DFT results

Crystal	Space group	Theory	Result
MnSiB	P2_1/m	DFT (r2SCAN)	states at the Fermi level per eV per atom of its element (Mn 3d) 0.25; states at the Fermi level per eV per atom of its element (Si 3p) 0.028; states at the Fermi level per eV per atom of its element (B 2p) 0.017
Na6Au2Ga	R-3m	DFT (r2SCAN)	mean Bader charge (Na) 0.73 e; mean Bader charge (Au) -1.89 e; mean Bader charge (Ga) -0.62 e